According to HSEsol, Pd13Sn2 (P-1) has a computed band gap of 0.00 eV. At the HSE06 level, a slab cut parallel to the (001) plane of AlSn4 (about 13 Å thick, with In for the outermost Sn) shows a computed band gap of 0.00 eV. At the HSE06 level, a slab cut parallel to the (110) plane of Zr3AlN (about 10 Å thick, with In for the outermost Al) shows a computed band gap of 0.00 eV. At the PBEsol level, Ti3TaIn2 (P-3m1) shows a computed band gap of 0.00 eV. At the HISS level, a slab cut parallel to the (100) plane of YNi2Zn4 (about 10 Å thick (on the ordered crystal's own axes), with Ag for the outermost Zn) shows a computed band gap of 0.00 eV. At the HSE06 level, Pr2Fe2O3Se2 (I4/mmm) (remark: doubtful) shows a computed band gap of 1.05 eV. According to r2SCAN+D3(BJ)-ATM, an ultrathin sheet of Hf4SSe6Te (Cm) (2 layers) has a computed band gap of 0.53 eV. According to HSE06, the (11-20) surface of ZrAuGa (P63mc) (8.7 Å film) has a computed band gap of 0.00 eV.